With rVV10, we obtain for a two-dimensional (2D) nanosheet of MgTeMoO₆ [P2₁2₁2] (2 ML) an electron effective mass m* of 1.21 m_0.

Calculations on TiGa2F8 [C2/m] with GGA-PBEsol (remark: doubtful) yield an electron effective mass m* of 2.85 m_0.

Calculations on Rb₂K₂Zn₂SiGe [Amm2] with HSE yield an electron effective mass m* of 0.46 m_0.

With optB88-vdW, we obtain for Rb₂Ga₂As₂O [C2/m] an electron effective mass m* of 0.26 m_0.

Calculations on Zn₃HgS₂Se₂ [C2] with GGA-PBEsol yield an electron effective mass m* of 0.09 m_0.

Calculations on a sheet of ZrTeS4 [C2/m] (3 layers) with rVV10 (remark: doubtful) yield an electron effective mass m* of 0.21 m_0.

Calculations on GaAlSe₃ [Cmc2₁] with SCAN yield an electron effective mass m* of 0.19 m_0.

Calculations on CsAlH₂ [Cmcm] with vdW-DF (remark: doubtful) yield an electron effective mass m* of 0.31 m_0.

With GGA-PBEsol, we obtain for ZnCdIn₂Ga₂Se₄Te₄ [C2] an electron effective mass m* of 0.13 m_0.

With AM05, we obtain for Rb₅CuBiSb [R3m] an electron effective mass m* of 0.14 m_0.

With AM05, we obtain for Na₂Li₄W₃O₁₂ [P1̄] (remark: doubtful) an electron effective mass m* of 7.92 m_0.

With rVV10, we obtain for a two-dimensional (2D) nanosheet of HfSn₂S₄Se₂ [C2/m] (3 ML) an electron effective mass m* of 0.69 m_0.

With r²SCAN, we obtain for FrAlPo₂ [C2/c] an electron effective mass m* of 0.17 m_0.

With GGA-PBEsol, we obtain for LiMgInO₃ [Imm2] an electron effective mass m* of 0.30 m_0.

With r²SCAN, we obtain for KLi₂Sb [Pmmn] an electron effective mass m* of 0.30 m_0.

Calculations on BaSrCl₄ [R3̄m] with GGA-PBEsol (remark: doubtful) yield an electron effective mass m* of 0.38 m_0.

With r2SCAN+D3(BJ)-ATM, we obtain for a two-dimensional (2D) nanosheet of In₇GaSe₈ [Cm] (2 ML) an electron effective mass m* of 0.17 m_0.

Calculations on Zr₂TiSiO₈ [Pm] with r²SCAN (remark: doubtful) yield an electron effective mass m* of 5.87 m_0.

Calculations on PtS₂ (platinum disulfide) [R3̄m] with HSEsol yield an electron effective mass m* of 0.33 m_0.

Calculations on KRb2Tl3I6 [C2/m] with WC yield an electron effective mass m* of 0.41 m_0.

Calculations on Cs₂YbBr₄ [I4/mmm] with HSE yield an electron effective mass m* of 0.36 m_0.

With r²SCAN, we obtain for Mg₄CdHgZn₂Se₈ [Pm] an electron effective mass m* of 0.15 m_0.

With r²SCAN, we obtain for Pb₄SnS₃Se₂ [Imm2] (remark: doubtful) an electron effective mass m* of 0.14 m_0.

With revTPSS, we obtain for HfGeO4 [I41/amd] an electron effective mass m* of 0.43 m_0.

Calculations on Hf₃SnO₈ [P2] with r²SCAN yield an electron effective mass m* of 1.06 m_0.

With TASK, we obtain for Ta₂VO₆ [P3̄1m] (remark: doubtful) an electron effective mass m* of 1.08 m_0.

With r2SCAN+rVV10, we obtain for Pb₂CdO₂I₂ [C2/m] (remark: doubtful) an electron effective mass m* of 0.44 m_0.

With r2SCAN+D3(BJ)-ATM, we obtain for Ca₂ZrO₄ [Pbam] an electron effective mass m* of 0.96 m_0.

With rVV10, we obtain for a two-dimensional (2D) nanosheet of MgPbBr₄ [P2/m] (1-layer-thick film) an electron effective mass m* of 0.37 m_0.

Calculations on CsRbC₂O₂ [Cmcm] with vdW-DF-C09 yield an electron effective mass m* of 0.57 m_0.

With optB88-vdW, we obtain for PbBiSbO₆ [P312] an electron effective mass m* of 0.50 m_0.

Calculations on In2Ga2AlAs5 [I-4m2] with GGA-PBEsol (remark: doubtful: the gap is so narrow that the bands may be inverted) yield an electron effective mass m* of 0.02 m_0.